According to r²SCAN, TiRuAs (space group Pnma, orthorhombic) has an electrons per atom (filled shells, Ti 3d) of 2.9, a band centre from the Fermi level (filled shells, Ti 3d) of -2.14 eV, an electrons per atom (filled shells, Ru 4d) of 7.4, a band centre from the Fermi level (filled shells, Ru 4d) of -2.82 eV, an electrons per atom (filled shells, As 4s) of 1.5 and a band centre from the Fermi level (filled shells, As 4s) of -12.66 eV.